Crystal & System & Theory & Remark & Result \\
\hline
amorphous HfO$_2$ with 6.7 OH/nm² & reaction O-H* + Ru(tmm)(CO)3 → O-Ru(CO)3(tmm·H)* (Ru(tmm)(CO)3 = tricarbonyl(trimethylenemethane)ruthenium) at a full inhibitor layer of aniline (bound by aniline + OH* → C6H6N* + H2O; 4.2 per nm²), in-plane cell area 1.19 nm², pressure of the gas 10 Pa & transition-state theory on rev-vdW-DF2//r2SCAN+rVV10 & not checked against measurements; from a constrained structure, not a true saddle; one patch of a glass that a learned potential made; the final products' energy is unknown; with estimated vibrations & log10 of the net rate per site in s⁻¹ at 150 °C, for this reaction in the absence of competing ones -52.9; log10 of the net rate per site in s⁻¹ at 250 °C, for this reaction in the absence of competing ones -43.1; log10 of the net rate per site in s⁻¹ at 350 °C, for this reaction in the absence of competing ones -36.5 \\
Cu(111) (clean surface) & reaction [C4H9S]* + SiH3(NiPr2) → NiPr2* + [C4H9S]SiH3 (SiH3(NiPr2) = (diisopropylamino)silane) at a full inhibitor layer of butanethiol (bound by BuSH → C4H9S* + ½ H2; 6.1 per nm²), in-plane cell area 1.48 nm², pressure of the gas 10 Pa & transition-state theory on rev-vdW-DF2//r2SCAN+rVV10 & not checked against measurements; a surface atom is drawn up, over an unknown barrier; an inhibitor lifts off the surface, over an unknown barrier; from a constrained structure, not a true saddle; the final products' energy is unknown; with estimated vibrations & log10 of the net rate per site in s⁻¹ at 150 °C, for this reaction in the absence of competing ones -38.5; log10 of the net rate per site in s⁻¹ at 250 °C, for this reaction in the absence of competing ones -31.4; log10 of the net rate per site in s⁻¹ at 350 °C, for this reaction in the absence of competing ones -26.5 \\
Ru(0001) (clean surface) & reaction Hf(NMe2)4 → Hf(NMe2)3* + NMe2* (Hf(NMe2)4 = tetrakis(dimethylamido)hafnium) at a full inhibitor layer of trimethoxy(propyl)silane (bound by Si(nPr)(OMe)3 → SiC6H15O3* + ½ H2; 1.9 per nm²), in-plane cell area 1.57 nm², pressure of the gas 10 Pa & transition-state theory on optB88-vdW//r2SCAN+rVV10 & not checked against measurements; from a constrained structure, not a true saddle; the final products' energy is unknown; with estimated vibrations & log10 of the net rate per site in s⁻¹ at 150 °C, for this reaction in the absence of competing ones -27.7; log10 of the net rate per site in s⁻¹ at 250 °C, for this reaction in the absence of competing ones -23.7; log10 of the net rate per site in s⁻¹ at 350 °C, for this reaction in the absence of competing ones -20.9 \\
amorphous SiO$_2$ with 4.1 OH/nm² & reaction O-H* + MoCl5 → O-MoCl4* + HCl at a full inhibitor layer of acetic acid (bound by AcOH + OH* → C2H3O2* + H2O; 3.4 per nm²), in-plane cell area 1.45 nm², pressure of the gas 10 Pa & transition-state theory on r2SCAN+rVV10 & not checked against measurements; one patch of a glass that a learned potential made; the slab has a lower form; with estimated vibrations & log10 of the net rate per site in s⁻¹ at 250 °C, for this reaction in the absence of competing ones -13.6; log10 of the net rate per site in s⁻¹ at 400 °C, for this reaction in the absence of competing ones -10.7; log10 of the net rate per site in s⁻¹ at 550 °C, for this reaction in the absence of competing ones -8.8 \\
bare TiN(100) & reaction PhNMe2 → C8H10N* + H* (by C-H scission, on the surface's metal atoms; PhNMe2 = N,N-dimethylaniline), 1.16 nm² cell, gas at 10 Pa & transition-state theory on optB88-vdW//r2SCAN+rVV10 & r2SCAN+rVV10 missed its lab check on sticking probabilities; assumes that the H is carried off & log10 of the net rate per site in s⁻¹ at 150 °C, for this reaction in the absence of competing ones -5.6; log10 of the net rate per site in s⁻¹ at 250 °C, for this reaction in the absence of competing ones -3.7; log10 of the net rate per site in s⁻¹ at 350 °C, for this reaction in the absence of competing ones -3.4; log10 of the net rate per site in s⁻¹ at 450 °C, for this reaction in the absence of competing ones -3.2 \\
amorphous Al$_2$O$_3$ with 7.2 OH/nm² & reaction triazole* → triazole at a full inhibitor layer of 1,2,4-triazole (bound by triazole + OH* → C2H2N3* + H2O; 2.7 per nm²), slab cell with a surface area of 1.11 nm² & transition-state theory on optB88-vdW//r2SCAN+rVV10 & r2SCAN+rVV10 missed its lab check on layers' densities and losses; one patch of a glass that a learned potential made; the saddle may be that of another motion; the slab has a lower form & log10 of the net rate per site in s⁻¹ at 150 °C, for this reaction in the absence of competing ones -4.3; log10 of the net rate per site in s⁻¹ at 250 °C, for this reaction in the absence of competing ones 0.0; log10 of the net rate per site in s⁻¹ at 350 °C, for this reaction in the absence of competing ones 2.8; log10 of the net rate per site in s⁻¹ at 450 °C, for this reaction in the absence of competing ones 4.9 \\
Cu2O(100) with 5.6 bridging OH per nm² (a model of copper's native oxide) & reaction Hf(NMe2)4 → Hf(NMe2)3* + NMe2* (Hf(NMe2)4 = tetrakis(dimethylamido)hafnium) at a full inhibitor layer of aniline (bound by aniline + OH* → C6H6N* + H2O; 4.2 per nm²), 1.43 nm² cell, gas at 10 Pa & transition-state theory on r2SCAN+rVV10 & not checked against measurements; from a constrained structure, not a true saddle; the final products' energy is unknown; with estimated vibrations & log10 of the net rate per site in s⁻¹ at 150 °C, for this reaction in the absence of competing ones -57.2; log10 of the net rate per site in s⁻¹ at 250 °C, for this reaction in the absence of competing ones -47.3; log10 of the net rate per site in s⁻¹ at 350 °C, for this reaction in the absence of competing ones -40.6 \\
Mo(110) (clean surface) & reaction Mo(MeCp)(CO)2(NO) → O* + C8H7MoNO2* (Mo(MeCp)(CO)2(NO) = dicarbonyl(methylcyclopentadienyl)(nitrosyl)molybdenum) at a full inhibitor layer of bis(dimethylamino)dimethylsilane (bound by SiMe2(NMe2)2 → SiC6H17N2* + ½ H2; 2.0 per nm²), in-plane cell area 1.54 nm², pressure of the gas 10 Pa & transition-state theory on rev-vdW-DF2//r2SCAN+rVV10 & not checked against measurements; a spectator ligand has slipped on or left its metal; from a constrained structure, not a true saddle; the inhibitors move aside, over an unknown barrier; the top may be a constrained point on the way into the layer; with estimated vibrations & log10 of the net rate per site in s⁻¹ at 150 °C, for this reaction in the absence of competing ones -0.5; log10 of the net rate per site in s⁻¹ at 250 °C, for this reaction in the absence of competing ones -0.8; log10 of the net rate per site in s⁻¹ at 350 °C, for this reaction in the absence of competing ones -1.0 \\
bare Pt(111) & reaction MoO2Cl2 → MoO2Cl* + Cl* at a full inhibitor layer of bis(dimethylamino)dimethylsilane (bound by SiMe2(NMe2)2 → SiC6H17N2* + ½ H2; 1.2 per nm²), 1.67 nm² cell, gas at 10 Pa & transition-state theory on optB88-vdW//r2SCAN+rVV10 & not checked against measurements; from a constrained structure, not a true saddle; the product can fall back, so it assumes a further step that takes 1 s; with estimated vibrations & log10 of the net rate per site in s⁻¹ at 250 °C, for this reaction in the absence of competing ones 4.2; log10 of the net rate per site in s⁻¹ at 400 °C, for this reaction in the absence of competing ones 2.0; log10 of the net rate per site in s⁻¹ at 550 °C, for this reaction in the absence of competing ones -0.7 \\
a-Si$_3$N$_4$ with 4.3 NH$_2$/nm² and 4.3 NH/nm² & reaction N-H* + MoOF4 → N-MoOF3* + HF at a full inhibitor layer of acetylacetone (enol) (bound by Hacac + NH2* → C5H7O2* + NH3; 3.4 per nm²), less one molecule per cell,, in-plane cell area 1.16 nm², pressure of the gas 10 Pa & transition-state theory on HSE06-D3(BJ)//r2SCAN+rVV10 & not checked against measurements; its edge-sharing tetrahedra may be unusually reactive; one patch of a glass that a learned potential made; the slab has a lower form; with estimated vibrations & log10 of the net rate per site in s⁻¹ at 250 °C, for this reaction in the absence of competing ones -6.8; log10 of the net rate per site in s⁻¹ at 400 °C, for this reaction in the absence of competing ones -5.4; log10 of the net rate per site in s⁻¹ at 550 °C, for this reaction in the absence of competing ones -4.4 \\
W(110) (clean surface) & reaction SiMe3(NHSiMe3) → Si2C5H16N* + CH3* (SiMe3(NHSiMe3) = hexamethyldisilazane), in-plane cell area 1.13 nm², pressure of the gas 10 Pa & transition-state theory on rev-vdW-DF2//r2SCAN+rVV10 & this method missed its lab check on sticking probabilities; the product can fall back, so it assumes a further step that takes 1 s; with estimated vibrations & log10 of the net rate per site in s⁻¹ at 150 °C, for this reaction in the absence of competing ones 0.0; log10 of the net rate per site in s⁻¹ at 250 °C, for this reaction in the absence of competing ones -0.6; log10 of the net rate per site in s⁻¹ at 350 °C, for this reaction in the absence of competing ones -1.3; log10 of the net rate per site in s⁻¹ at 450 °C, for this reaction in the absence of competing ones -2.9 \\